compound  system  functional  remark  result
SnS-type Janus monolayer SnSiTe2 having Si–Te atoms on the top face and Sn–Te atoms on the bottom face  structure relaxed starting from a polar configuration  GGA-PBEsol  not checked against measurements; another form is lower than the polar one  valence band maximum with respect to the top-surface vacuum level -4.219 eV; CBM energy referenced to the top-surface vacuum level -3.697 eV
a parallel bilayer of CaI2 in AbC BcA stacking  sites lettered from the bottom, anions in capitals  optB86b-vdW  not checked against measurements  valence band maximum with respect to the top-surface vacuum level -6.734 eV; CBM energy referenced to the top-surface vacuum level -3.073 eV
a bilayer of ZrSSe (S-Zr-Se from the bottom) on PtSe2 in AbC AcB stacking  sites lettered from the bottom, anions in capitals, strained to a common lattice  DFT-LDA  not checked against measurements  valence band maximum with respect to the top-surface vacuum level -5.752 eV; CBM energy referenced to the top-surface vacuum level -5.492 eV
bilayer of BiTeCl (Te-Bi-Cl from the bottom) on BiTeCl (Cl-Bi-Te from the bottom) in AcB AcB stacking  stacking sequence read from the bottom up, capital letters denote anions  HSE06 on r2SCAN+rVV10 geometries  not checked against measurements  valence band maximum at the Γ point with respect to the top-surface vacuum level -6.823 eV; fraction of the VBM probability density in layer 1 from the bottom 50 %; fraction of the VBM probability density in layer 2 from the bottom 50 %; conduction band minimum at Γ relative to the top vacuum level -4.990 eV; fraction of the CBM state localized on layer 1 from the bottom 50 %; fraction of the CBM state localized on layer 2 from the bottom 50 %
parallel bilayer of GaSe-type AlS on GaS in AbbA BccB stacking  stacking listed bottom to top, anions in uppercase, layers strained to a common in-plane lattice constant  HSE06 on r2SCAN+rVV10 geometries  not checked against measurements  VBM relative to the vacuum level above (at 0.20 of the way from Γ to K) -6.533 eV; fraction of the VBM probability density in layer 1 from the bottom 56 %; fraction of the VBM probability density in layer 2 from the bottom 44 %; CBM at M vs. vacuum (top surface) -3.953 eV; fraction of the CBM state localized on layer 1 from the bottom 5 %; fraction of the CBM state localized on layer 2 from the bottom 95 %
AbA BcB-stacked Janus bilayer MoSSe (S-Mo-Se/Se-Mo-S)  biaxially strained by +4%, stacking written from the bottom layer up, anion sites capitalized  rev-vdW-DF2  not checked against measurements  valence band maximum with respect to the top-surface vacuum level -5.854 eV; CBM energy referenced to the top-surface vacuum level -5.207 eV
bilayer of BiTeBr (Br-Bi-Te from the bottom) on BiTeBr (Te-Bi-Br from the bottom) in AbC BcA stacking  stacking sequence read from the bottom up, capital letters denote anions  rev-vdW-DF2  not checked against measurements  valence band maximum with respect to the top-surface vacuum level -5.833 eV; CBM energy referenced to the top-surface vacuum level -4.318 eV
a 6-layer stack of WSe2 in AbA CaC BcB CaC AbA BcB stacking  sites lettered from the bottom, anions in capitals  rev-vdW-DF2  not checked against measurements  valence band maximum with respect to the top-surface vacuum level -5.166 eV; CBM energy referenced to the top-surface vacuum level -4.150 eV